DFT results

1. Nb2Cr [I4/mmm], neutral Nb vacancy, 27-atom cell, Nb-rich: r²SCAN defect formation energy 3.68 eV
2. BaMg2LaCo [P4/mmm], neutral La on the Mg site, 30-atom cell, from the pure elements: HSE (remark: doubtful: it includes the strain energy of another functional's geometry) defect formation energy 0.68 eV
3. In5Ga3Te3Se5 [P1], neutral Se vacancy (site 1 of 5), 32-atom cell, from the pure elements: HSE06+D3(BJ) (remark: doubtful: it includes the strain energy of another functional's geometry) defect formation energy 2.92 eV
4. Co4NiCu [P-6], neutral Co on the Ni site, 36-atom cell, from the pure elements: r²SCAN defect formation energy -0.05 eV